First-principles data

## CH2OH adsorbed on Ru(0001) precovered with 9.8 CO per nm², 1.02 nm² cell
rev-vdW-DF2 results
shortest bond from adsorbate C to surface Ru: 2.15 Å
shortest bond from adsorbate H to surface Ru: 2.00 Å
shortest bond from adsorbate O to surface Ru: 2.26 Å
longest C-H bond length within the adsorbate: 1.14 Å
C-O bond length within the adsorbate: 1.45 Å
O-H bond length within the adsorbate: 0.98 Å

## cyclo[CH2CH2CH2CH2CH] adsorbed on Al/Ru-terminated RuAl(110)
rev-vdW-DF2 results
shortest bond from adsorbate C to surface Ru: 2.23 Å
shortest bond from adsorbate H to surface Ru: 1.80 Å
longest C-H bond length within the adsorbate: 1.23 Å
longest C-C bond length within the adsorbate: 1.55 Å